Compound; Symmetry; Method; Cell volume per atom [Å³/atom]
Sc4Rh3Cu; P4/mmm; PBEsol; 16.3